crystal, case, method, remark, initial-state chemical shift of the O 1s binding energy from its mean in the defect-free film [eV], "ΔE_B(O 1s, initial state) with respect to the same site in the defect-free cell [eV]"
a-InGaZnO (In:Ga:Zn = 2:1:1), "O atom (bonded to 1 In, 1 Ga and 2 Zn; 2.67 Å from the defect) at an O vacancy (charge +2; the missing O was bonded to 2 In and 1 Ga; nearest metals In at 2.2 Å, Ga at 2.7 Å, Zn at 2.7 Å, In at 2.7 Å and Zn at 3.0 Å)", DFT-r2SCAN, "not checked against measurements; a learned potential made the glass; without the cell's charged background, about 0.2 eV higher per unit of positive charge; with the core hole its sign may differ", 1.03, 0.47